DFT results

Mg2Al2Se5 in P-3m1 by r2SCAN+D3(BJ) -> calculated band gap 1.89 eV
NbWS4 in P2/m by BEEF-vdW -> calculated band gap 0.00 eV
magnesium boronitride in P4/mmm by DFT (r2SCAN) -> calculated band gap 0.63 eV
alpha-TiAu, +0.8% uniaxial strain along [001] by HISS -> calculated band gap 0.00 eV
Cd2MgSeTe2 in P3m1 by HSE12 -> calculated band gap 1.66 eV
Sc2ZnAl in Fm-3m by hybrid DFT (HSE06) -> calculated band gap 0.00 eV
LiSr2NSe in P4/mmm, on the lattice of LiSr2NTe by PBEsol+D3 -> calculated band gap 0.20 eV
MnAlSn in I4mm by sX-LDA -> calculated band gap 0.63 eV
perovskite potassium tantalum oxide, +1.5% biaxial strain in the (110) plane by TASK -> calculated band gap 3.06 eV [measured: unstrained KTaO3 (Pm-3m): band gap 3.4 eV]
Re2MoS4SeTe in Cm by HSE06+D3(BJ) -> calculated band gap 0.69 eV
Mo2Ru3Cu2Rh in Amm2 by DFT-PBEsol -> calculated band gap 0.00 eV
BaSr2Pb3Se6 in C2/m by r2SCAN0 -> calculated band gap 3.05 eV